Computed values

reaction MoH2Cp2(g) + 20 N2O(g) → Mo(s) + 10 CO2(g) + 6 H2(g) + 20 N2(g) by RPBE//rev-vdW-DF2 (remark: this method missed its lab check, putting depositions too far uphill) → ΔEel for the reaction -48.04 eV, reaction Gibbs energy at 200 °C with all gaseous species at partial pressures of 1 bar -59.87 eV, reaction Gibbs energy at 300 °C with all gaseous species at partial pressures of 1 bar -61.97 eV, reaction Gibbs energy at 400 °C with all gaseous species at partial pressures of 1 bar -64.12 eV
reaction Ru(cymene)(tmm)(g) + 7/2 chd(g) → Ru(s) + 35/6 C6H6(g) + 13/2 H2(g), chd: 1,3-cyclohexadiene, cymene: p-cymene, tmm: trimethylenemethane by RPBE//rev-vdW-DF2 (remark: this method missed its lab check, putting depositions too far uphill) → ΔEel for the reaction -0.98 eV, reaction Gibbs energy at 200 °C with all gaseous species at partial pressures of 1 bar -6.82 eV, reaction Gibbs energy at 300 °C with all gaseous species at partial pressures of 1 bar -7.75 eV, reaction Gibbs energy at 400 °C with all gaseous species at partial pressures of 1 bar -8.70 eV
reaction Rh(EtCp)(CO)2(g) + 2 N2O(g) → Rh(s) + cyclo[C(CHCH3)CHCHCHCH](g) + 2 CO2(g) + 1/2 H2(g) + 2 N2(g) by optB88-vdW//rev-vdW-DF2 (remark: this method missed its lab check, putting depositions too far uphill) → ΔEel for the reaction -4.58 eV, reaction Gibbs energy at 200 °C with all gaseous species at partial pressures of 1 bar -6.41 eV, reaction Gibbs energy at 300 °C with all gaseous species at partial pressures of 1 bar -6.74 eV, reaction Gibbs energy at 400 °C with all gaseous species at partial pressures of 1 bar -7.08 eV